DFT results

* α-cristobalite SiO₂ (101) with silanol number αOH = 4.9 nm⁻² (single silanols), C atom (in C6H15HfO3; bonded to 2 H, O and C; one of 3 alike) of the adsorbed product of the step O-H* + Hf(OEt)4 → O-Hf(OEt)3* + EtOH, surface concentration Γ = 0.61 nm⁻²: PBEsol ΔSCF on r2SCAN+rVV10 geometries (remark: not checked against measurements; the product may have lower forms) core-level C 1s binding-energy shift (relative to C bonded to 2 H, O and C in gaseous Hf(OEt)4) -0.09 eV